Within PBEsol ΔSCF on r2SCAN+rVV10 geometries, a surface Si atom (bonded to 3 Si, and to I of the adsorbate; 1.9 Å below the adsorbate-free surface's top heavy atom) beside reacted SiH2I2 (split into ClH2ISi (with Cl from the slab, with no bond to the surface) and I (on Si)) on Si(100)-(2×1):Cl with Cl–Si–Si–Cl dimers (coverage 0.85 × 10¹⁴ cm⁻²) (remark: its lab check passed, but had no case like this; other products may be lower) is found to have a core-level Si 2p3/2 binding energy (from the vacuum level of the adsorbate-free surface, calibrated to one measured line) of 105.55 eV and a core-level Si 2p3/2 binding-energy shift (relative to the substrate's own line) of 0.54 eV.

Within PBEsol ΔSCF on r2SCAN+rVV10 geometries, a Si atom (in F2Si; bonded to 2 F, and to O and Si of the surface) of reacted SiF2 (turned into F2HOSi (with OH from the slab, on Si)) on α-cristobalite SiO2(101) surface with 4.9 single silanol groups per nm² (coverage 0.61 × 10¹⁴ cm⁻²) (remark: its lab check passed, but had no case like this; other products may be lower) is found to have a core-level Si 2p3/2 binding energy (from the vacuum level of the adsorbate-free surface, calibrated to one measured line) of 108.42 eV and a core-level Si 2p3/2 binding-energy shift (relative to the substrate's own line) of 0.02 eV.